DFT (r2SCAN) predicts that monoclinic TaSc5C4 in No. 12 has an energy width of the hyperbolic regime of 0.00 eV, a CIELAB chroma C*_ab of 12, a lightness L* of 71, an a* of 3, a b* of 12 and a minimum plasma energy over polarizations of 1.35 eV. the bands' velocities (r2SCAN, with PBEsol's spin-orbit correction) predicts that hexagonal ordered Hf0.5Zr0.5 in No. 187 (spin-orbit: if heavy) has an intraband plasma energy at the r2SCAN level of 3.40 eV. DFT (r2SCAN) gives rhombohedral Hf4InN3 in No. 160 a cell volume per atom of 14.1 Å³ per atom. r2SCAN+rVV10 predicts that 2H-LiNbSe2 in P63/mmc has a modulus of rigidity (G) of 53 GPa and a Young's modulus (Y) of 129 GPa. DFT (r2SCAN) gives SrGa2S4 in Cccm (remark: without LO-TO splitting) a highest phonon wavenumber at q = 0 (without LO–TO splitting) of 406 cm⁻¹. DFT (r2SCAN) predicts that hexagonal Ti3Se4 in No. 176 has a crystal density of 5.00 g cm⁻³, a signed distance to the hull of all other phases (positive above) of -31 meV/atom, an E_coh of 4.82 eV/atom and a total DOS at the Fermi energy of 0.38 per eV per atom. DFT (r2SCAN) gives tetragonal ReLa2O5 in No. 87 a κ_lat along the a axis at room temperature from the phonon Boltzmann equation in r2SCAN of 6.05 W m⁻¹ K⁻¹, a lattice thermal conductivity along the b axis at room temperature (BTE, r2SCAN) of 6.05 W m⁻¹ K⁻¹, a lattice thermal conductivity along [001] at room temperature obtained by solving the BTE with r2SCAN force constants of 6.25 W m⁻¹ K⁻¹, a phonon mean free path at 50% cumulative lattice thermal conductivity at room temperature (BTE, r2SCAN) of 75.6 nm, a r2SCAN-BTE orientationally averaged lattice thermal conductivity at room temperature in the isotopically pure limit of 6.12 W m⁻¹ K⁻¹ and a four-phonon (4ph) share of scattering among the phonons responsible for heat transport at room temperature from the Peierls–Boltzmann equation in r2SCAN of 4.1 %. hybrid DFT (HSE06) gives monoclinic Rb3SiS3 in No. 12 a formation energy from the elements of -1.23 eV/atom.